compound  space group  lab value  theory  remark  E_form [eV/atom]
Au5PdSn2  Pmm2  -  PBE  -  -0.14
Al6N5P  P3m1, No. 156  -  AM05  doubtful: it includes the strain energy of another functional's geometry  -1.18
Ho9V4Ge  P6_3/mmc, No. 194  -  PBE  -  0.06
TiOS  Cmmm, No. 65  -  PBE  -  -2.01
CrMoC2  R-3m  -  PBEsol  -  0.07
normal spinel Zn2SnO4  -  -  LDA  doubtful: it includes the strain energy of another functional's geometry  -1.72
InSb  P-6m2, No. 187  InSb (zincblende, F-43m): formation enthalpy = -0.158 eV/atom (300 K)  rSCAN  doubtful: it includes the strain energy of another functional's geometry  0.18
Mg3ZnSe4  Cmmm  -  PBEsol  -  -1.03